Sc<sub>5</sub>Mg<sub>2</sub>Cu<sub>2</sub>Ag in P4/mbm, no. 127 / r²SCAN / 450 nm reflectance: 48 % / 550 nm reflectance: 52 % / 633 nm reflectance: 54 % / 650 nm reflectance: 54 %
Pd<sub>3</sub>Cd in I4/mmm, no. 139 / r²SCAN / 450 nm reflectance: 55 % / 550 nm reflectance: 60 % / 633 nm reflectance: 63 % / 650 nm reflectance: 63 %